Calculated properties

[r2SCAN+rVV10] Ba-doped monoclinic HfO2 (P21/c) with Ba on 3.12% of cation sites and charge-compensating vacancies on 1.56% of O sites, clamped to the polar phase's (001) plane at -3% biaxial strain, in its own lowest orientation, one quasi-random Hf31BaO63 cell: volume per cation site = 33.10 Å³, mean in-plane stress (positive if tensile) = -14.1 GPa
[DFT (r2SCAN)] amorphous InGaZnO4 of low density (5.24 g/cm³), Zn atom (neighbours O at 1.98, 2.04, 2.09 and 2.14 Å; nearest metal Zn at 2.90 Å; 1.67 Å from the defect) at an O vacancy (charge +2; the missing O was bonded to 2 Ga and 1 Zn; nearest metals Zn at 1.7 Å, Ga at 2.6 Å, Ga at 2.8 Å, Ga at 3.6 Å and Ga at 3.7 Å) (remark: such values missed their lab check; a learned potential made the glass; includes a lasting rearrangement of the glass; the sign means little, as η is near 1): quadrupole coupling C_Q of ⁶⁷Zn = -13.3 MHz, field-gradient asymmetry η = 0.95
[r2SCAN+rVV10] capacitor at V = 0 (film: wurtzite AlN (0001), both electrodes: RuO2 (101) with O termination), 8 cation planes thick, rutile RuO2 strained to fit the film, single domain, at the interface that the polarization points away from (remark: not checked against measurements; an electrode reconstructed; an interface reacted): distance from the film's outermost cations to the electrode's first plane = 1.14 Å, buckling of the electrode's first plane = 2.33 Å, Bader charge of the nearer half of the electrode = -5.21 e/nm², mean Bader charge of the film's outermost N = -1.47 e, greatest height of the film's N beyond its outermost cations = 2.29 Å
[rev-vdW-DF2] Al(N(CH3)2)(CH3)2/Al3Sc(111) (Al/Sc-terminated) (remark: this method missed its lab check on binding energies): harmonic free energy of adsorption at 10 Pa (200 °C) = -0.13 eV, harmonic free energy of adsorption at 10 Pa (300 °C) = 0.17 eV, harmonic free energy of adsorption at 10 Pa (400 °C) = 0.48 eV
[scalar-relativistic PBE0] Cr–Ba pair (neutral atoms, isolated), lowest electronic state found, spin-unrestricted (remark: unlike r2SCAN's): net number of unpaired spins (1.3 Å apart) = 2, net number of unpaired spins (1.4 Å apart) = 2, net number of unpaired spins (1.5 Å apart) = 2, net number of unpaired spins (1.6 Å apart) = 2, net number of unpaired spins (2.6 Å apart) = 6
[PBEsol on r2SCAN geometries] titanium disilicide [No. 70], interstitial Zn (remark: not checked against measurements): solution energy (against bulk Zn) = 2.85 eV
[transition-state theory on HSE06-D3(BJ)//r2SCAN+rVV10] OH-terminated amorphous HfO2 (6.7 OH nm⁻²), reaction butanal → C4H7O* + H* (as an enolate), 1.19 nm² cell, gas at 10 Pa (remark: r2SCAN+rVV10 missed its lab check on sticking probabilities; one patch of a glass that a learned potential made): Arrhenius activation energy of the reaction from the adsorbed state (250 °C) = 0.84 eV, log10 of the rate constant of the reaction from the adsorbed state in s⁻¹ (250 °C) = 4.5, log10 of the reverse rate constant in s⁻¹ (250 °C) = 6.1, log10 of the forward rate per site in s⁻¹, ignoring the reverse reaction (250 °C) = 1.9
[optB88-vdW//r2SCAN+rVV10] SiOCH, modeled as methylated amorphous SiO2 with 2.8 Si-CH3 and 1.4 OH per nm², reaction O-H* + Mo(NtBu)2(NMe2)2 → O-Mo(NtBu)2(NMe2)* + HNMe2 (Mo(NtBu)2(NMe2)2 = bis(tert-butylimido)bis(dimethylamido)molybdenum), 1.45 nm² cell (remark: not checked against measurements; one patch of a glass that a learned potential made; the slab may have a lower form): reaction energy (from the separated reactants to the adsorbed products) = -2.04 eV, reaction energy (from the separated reactants to the separated products) = -1.11 eV, desorption energy of the gaseous product = 0.93 eV
[ωB97X-D3(BJ)] gaseous Ga(NCO)2, name: bis(isocyanato)gallium: Ga-N distance (center to ligand) = 1.847 Å, N-Ga-N angle = 113 degrees
[optB88-vdW//r2SCAN+rVV10] bare TiN(100), reaction Ru(PhEt)(Et-chd) → Ru(PhEt)* + Et-chd* (Ru(PhEt)(Et-chd) = (1-ethyl-1,4-cyclohexadiene)(ethylbenzene)ruthenium) at a full inhibitor layer of acetic acid (bound by AcOH → C2H3O2* + ½ H2; 5.6 per nm²), less one molecule per cell,, 1.78 nm² cell (remark: not checked against measurements): reaction energy (from the separated reactants to the adsorbed products) = -1.21 eV
[PBE0-D3(BJ)//ωB97X-D3(BJ)] MoO2Cl2···C6H5OH reactant complex on the gas-phase reaction path to MoO(OC6H5)(OH)Cl2, singlet; second reactant: a molecular model of a phenolic hydroxyl; surface modeled: an oxidised carbon mask, or a resist (remark: not checked against measurements): enthalpy at 298 K relative to the separated reactants = -27.9 kJ/mol
[DFT (r2SCAN)] SiC [P63mc], 4H polytype, in shear on (10-11) along [-12-10], other stresses relaxed: strain energy (at 21% shear strain) = 267.8 meV/atom, strain energy (at 24.5% shear strain) = 352.2 meV/atom, strain energy (at 28% shear strain) = 441.4 meV/atom, strain energy (at 31.5% shear strain) = 532.6 meV/atom, strain energy (at 35% shear strain) = 622.2 meV/atom
[ωB97M-V//ωB97X-D3(BJ)] gas-phase dissociative electron attachment e⁻ + SnCl2(NMe2)2 → SnCl2(NMe2)⁻ + NMe2 (remark: not checked against measurements): thermochemical threshold energy at 0 K = -0.99 eV
[PBE0-D3(BJ)] gas-phase reaction Ti(MeCp)(OiPr)3 → Ti(MeCp)(OH)(OiPr)2 + propene (remark: not checked against measurements): activation enthalpy at 298 K (one step) = 243.6 kJ/mol, activation entropy at 298 K and 1 bar (one step) = -4 J/(mol K)
[PBE0-D3(BJ)/SMD//B3LYP-D4] the aqueous cleavage of the Si-Si bond of SiHF-Si on an edge of a ten-atom cage cut from silicon and capped with H, as on a (100) face (a cluster model of silicon) by water, 3 further explicit waters, in pure water, associative path (remark: this method missed its lab check; the change with temperature is unreliable): log10 of the Eyring rate per bond in s⁻¹ (80 °C, in pure water) = 0.5, log10 of the Eyring rate per bond in s⁻¹ (160 °C, in pure water) = 1.3
[r2SCAN+rVV10] AlN(0001) with NH2 on three of every four top Al atoms and NH3 on the fourth, with adsorbed BF3, coverage 1.00 per nm², intact (remark: the slab has an unscreened polarization field): net Bader charge on the adsorbate = -0.12 e, vacuum level shift on adsorption = 1.41 eV